First-principles data

Pb6S5 (C2/m), +2% (001) biaxial strain by revTPSS => D(E) averaged from about 0.4 eV below to about 0.4 eV above EF 0.184 states/eV per atom